First-principles data

[DFT (r2SCAN)] Cu_W in a-Ru46W28N26, mean over sites (remark: not checked against measurements; a learned potential made the glass; only 2 sites gave a value): substitutional energy with respect to bulk copper and bulk tungsten = 1.35 eV
[r²SCAN+rVV10 on rescaled rev-vdW-DF2 geometries] stepped Rh(211) slab with one F-for-Rh substitution in its topmost atomic plane, F relaxes off the site (remark: the same calculation in rev-vdW-DF2 missed its lab check on pure metals; the slab may have a lower magnetic state): F_Rh defect formation energy with chemical potentials fixed by gas-phase HF minus ½ H2 for F and the elemental solid for Rh = -0.20 eV, segregation energy relative to the equivalent site 4.5 Å below the surface (negative if this site is favored) = -3.74 eV